* monoclinic Rh$_{4}$Sb$_{3}$As (Pm): r2SCAN Rh 4d electron count per atom (filled states) 8.4, occupied Rh 4d band centre relative to E$_{F}$ -3.07 eV, Sb 5s electron count per atom (filled states) 1.6, occupied Sb 5s band centre relative to E$_{F}$ -10.47 eV, Sb 5p electron count per atom (filled states) 3.1, occupied Sb 5p band centre relative to E$_{F}$ -4.49 eV
* C14H12BrNO4 (C2): r2SCAN+rVV10 Bader volume averaged over C sites 9.8 Å^3, Bader volume averaged over H sites 5.4 Å^3, Bader volume averaged over O sites 16.3 Å^3, Bader volume averaged over N sites 12.1 Å^3, Bader volume averaged over Br sites 38.9 Å^3
* monoclinic AgZn$_{3}$Ga$_{12}$ (C2/m): r2SCAN absorption cross section per unit volume of a small sphere in water from 400 to 700 nm 4.2 μm²/μm³, absorption cross section per unit volume of a small sphere in water from 700 to 1350 nm 0.95 μm²/μm³
* Hf3TiIn (Cmcm): r2SCAN L* (CIELAB colour) 79, colour parameter a* 1, CIE 1976 b* coordinate 4, CIE 1976 a,b chroma 4
* triclinic C$_{13}$H$_{20}$BrNO$_{2}$ (P$\bar{1}$): r2SCAN+rVV10 average Bader charge of C 0.17 e, average Bader charge of H 0.10 e, average Bader charge of O -1.18 e, average Bader charge of N -1.02 e, average Bader charge of Br -0.75 e
* Sr4CaAg2 (P21/m): r2SCAN heat of formation -0.1 eV per atom
* triclinic C$_{3}$H$_{4}$BN$_{2}$Cl$_{3}$ (P$\bar{1}$): r2SCAN+rVV10 Pugh's ductility index (B/G) 1.92, longitudinal wave velocity 3.64 km/s, transverse wave speed c$_{T}$ 2.02 km/s, v$_{m}$ 2.25 km/s, characteristic Debye temperature Θ 284 K, theoretical minimum κ$_{L}$ 0.77 W/mK
* triclinic C$_{19}$H$_{14}$FN$_{3}$O$_{3}$ (P$\bar{1}$): r2SCAN+rVV10 average electron effective mass 6.80 mₑ